Simulation summary

Cu3AgRh2 (space group P4/mmm) by SOGGA11 -> cell volume per atom 14.1 Å^3/atom
ZnMo4SiC2 (space group P-6m2) by HSE06 -> cell volume per atom 12.9 Å^3/atom